Calculated properties

PBEsol ΔSCF on r²SCAN+rVV10 geometries predicts that an N atom (in C2H6N; bonded to 2 C, and to 2 Cu of the surface) of the adsorbed product of the step Ti(NMe2)4 → Ti(NMe2)3* + NMe2* on adsorbate-free Cu (100) facet (adsorbed at an areal density of 0.99/nm²) (remark: not checked against measurements; the product may have lower forms) has a N 1s binding energy shift with respect to N bound to 2 C and one Ti in gas-phase TDMAT (work function of the adsorbate-free surface added) of -0.30 eV. DD-r²SCAN gives Mg on Hf's site next to a vacancy of O in monoclinic HfO2 [P21/c] (on the O site with 3 Hf neighbours at a mean 2.08 Å, net spin 1 μB at charge -1 and 0 μB at charge -2, in a metastable form at charge -2) (remark: such barriers missed their lab check, and real ones can be far lower) a classical electron trapping barrier from configuration-coordinate potential energy curves, defect charge -1 before capture of 0.00 eV and a ΔE_b for e⁻ capture (Marcus), initial charge state -1 of 0.00 eV. rev-vdW-DF2 predicts that the AbBcA BaCcB configuration of double-layer In2S3 (α-In2Se3 structure type, outer cations tetrahedral, inner cations octahedral) (biaxial strain of +4%, stacking sequence read from the bottom up, capital letters denote anions) (remark: not checked against measurements) has a d_int (distance between the layers' facing atomic planes) of 2.784 angstrom, an electrostatic potential step Δφ across the slab (vacuum above minus below) of -8.3 mV, a rigid-layer shear mode frequency of 17.7 cm-1, an interlayer breathing mode of rigid layers of 26.9 cm-1 and a V_top − V_bottom (mean electrostatic potential at each layer's atoms) of -7.1 mV. r²SCAN on r²SCAN+rVV10 geometries gives a surface Si atom (bonded to O and 2 Si, and to Cl of the adsorbate; 1.5 Å below the adsorbate-free surface's top heavy atom) beside reacted GeCl4 (split into Cl3Ge (on Si) and Cl (on Si)) on OH- and H-passivated Si(100)-2×1 (one of each per dimer, OH lining one side of the row and H the other) (adsorbed at an areal density of 0.85/nm²) (remark: the surface is metastable, as it has a lower form; includes a rearrangement of the slab; other products may be lower) a ground-state partial charge on Si from Bader analysis of 1.44 e and a QTAIM charge of Si in the presence of the core hole, including the hole's charge of 0.57 e. CCSD(T)//ωB97X-D3(BJ) gives the gas-phase dissociation ScPhCl2 → ScPhCl + Cl (remark: not checked against measurements) a BDE at 0 K of 5.37 eV. RPBE//r²SCAN+rVV10 gives the reaction Al* + 3 HCl(g) + en(g) → Al vacancy holding 3 H + AlCl3(en)(g) (en = ethylenediamine) at a top Al atom (originally bonded to 3 O) on clean α-Al2O3(0001) surface (in-plane supercell area: 1.37 nm2) (remark: not checked against measurements) an energy of the overall reaction per atom removed of -2.63 eV. DFT (PBEsol) gives the band of the umbrella of CH3 bonded to C (mixed with the wag of CH2 bonded to C and N; 2 modes per cell) at the reacting site before the step (O)2Hf(NEtMe)2* + H2O → (O)2Hf(NEtMe)(OH)* + HNEtMe (earlier: Hf(NEtMe)4 binds at O-H and loses NEtMe as HNEtMe, then the grafted group loses NEtMe as HNEtMe to another O-H) on amorphous SiO2 with 4.1 OH per nm² (1.5 nm² cell) (remark: not checked against measurements; one small patch, and a learned potential made the glass; rough, from few k-points) an IR intensity per cell summed over both in-plane directions of 65 km/mol. PW6B95-D3(BJ)//ωB97X-D3(BJ) predicts that the gas-phase ligand exchange SiCl(CH3)3 + GeH4 → SiH(CH3)3 + GeH3Cl (remark: not checked against measurements) has a ΔH‡(298 K) relative to separated reactants on the singlet surface of 199.9 kJ/mol. DD-PBE0 + transition-state theory with r²SCAN prefactors gives an O vacancy holding one H in amorphous In-Ge oxide (In:Ge = 5:1) (mean across sites) (remark: a learned potential made the glass; not checked against measurements; in r2SCAN it would probably ionise first at some sites) an order of magnitude (log10) of the per-second rate of the lowest-barrier hop from H on metal to hydroxyl at 100 °C, charge +1 of -0.5, an order of magnitude (log10) of the per-second rate of the lowest-barrier hop from H on metal to hydroxyl at 250 °C, charge +1 of 3.4 and an order of magnitude (log10) of the per-second rate of the lowest-barrier hop from H on metal to hydroxyl at 400 °C, charge +1 of 5.6. harmonic transition-state theory on optB88-vdW//rev-vdW-DF2 predicts that the reaction Mo(CH2CHCH2)Cp(CO)2* → MoCp(CO)2* + CH2CHCH2* on Mo(321) precovered with 1.8 (Cp) per nm² (periodic surface cell of 1.67 square nanometres) (remark: the same calculation in rev-vdW-DF2 missed its lab check on clean surfaces' barriers; an adsorbate's ring lies on the surface, and has nearly left its metal; it may split as it lands; the barrier may be far too high, as the path may not begin at the reactant's lowest pose; DFT didn't follow the whole path; may be too fast, as any rise to the separated fragments isn't counted) has a 200 °C forward rate constant, log10(k/s⁻¹) of 6.9, a 300 °C forward rate constant, log10(k/s⁻¹) of 8.2 and a 400 °C forward rate constant, log10(k/s⁻¹) of 9.1. G0W0@ωB97X-D3(BJ)//ωB97X-D3(BJ) predicts that gaseous AuBr2 (name: gold dibromide) (remark: not checked against measurements) has an ionisation energy of occupied level 7, counted from the highest, degenerate levels grouped of 11.7 eV, an ionisation energy of occupied level 8, counted from the highest, degenerate levels grouped of 11.9 eV, an ionisation energy of occupied level 9, counted from the highest, degenerate levels grouped of 12.4 eV, an ionisation energy of occupied level 10, counted from the highest, degenerate levels grouped of 12.6 eV, an ionisation energy of occupied level 11, counted from the highest, degenerate levels grouped of 12.7 eV and an ionisation energy of occupied level 12, counted from the highest, degenerate levels grouped of 13.7 eV. r²SCAN+rVV10 gives Pca2₁ Hf0.5Zr0.5O2 with Y on 6.25% and Ta on 6.25% of the cation sites (in-plane cell vectors of the polar phase's (001) plane scaled by -2% biaxial strain, own orientation of lowest energy, one special quasi-random Hf14Zr14Y2Ta2O64 cell) an average Bader charge per Y atom of 2.25 e, an average Bader charge per Hf atom of 2.73 e, an average Bader charge per Zr atom of 2.69 e, an average Bader charge per Ta atom of 3.04 e and an average Bader charge per O atom of -1.35 e.